Simulation summary

We ran HSE06 at r2SCAN's lattice on a F interstitial defect (F<sub>i</sub>) in alpha-quartz silicon dioxide (charge -1, C1 symmetry, atom: the defect's F, with 1 Si as neighbours) and found that its Einstein wavenumber ν̃_E in the stiffest direction with the remaining atoms held fixed is 543 cm-1.

We ran r2SCAN on interstitial H next to interstitial O in diamond-cubic Ge (Fd-3m) (at the measured lattice, charge +1, C2 symmetry, atom: the defect's H, with 1 O as neighbours) and found that its Einstein wavenumber ν̃_E in the stiffest direction with the remaining atoms held fixed is 3393 cm-1, its Einstein wavenumber along the intermediate principal axis (all other atoms fixed) is 1083 cm-1 and its Einstein wavenumber along the softest principal axis (all other atoms fixed) is 284 cm-1.

We ran HSE06 at r2SCAN's lattice on the Al-Cu pair (Al<sub>Si</sub>–Cu<sub>i</sub>) in diamond cubic elemental silicon (Fd-3m) (charge 0, C3v symmetry, atom: the defect's Al, with 4 Si and 1 Cu as neighbours) and found that its Einstein frequency along the stiffest axis (all other atoms fixed, 64-site supercell, single k-point) is 442 cm-1.

We ran r2SCAN on the vacancy-H pair (v<sub>Hf</sub>–H<sub>i</sub>) in m-hafnium dioxide (charge -1, at a 3-fold site of O, C1 symmetry, atom: the defect's H, with 1 O as neighbours) (remark: the structure may be metastable in r2SCAN; the structure changed as it relaxed) and found that its Einstein wavenumber ν̃_E in the stiffest direction with the remaining atoms held fixed is 3520 cm-1, its Einstein wavenumber along the intermediate principal axis (all other atoms fixed) is 846 cm-1 and its Einstein wavenumber along the softest principal axis (all other atoms fixed) is 656 cm-1.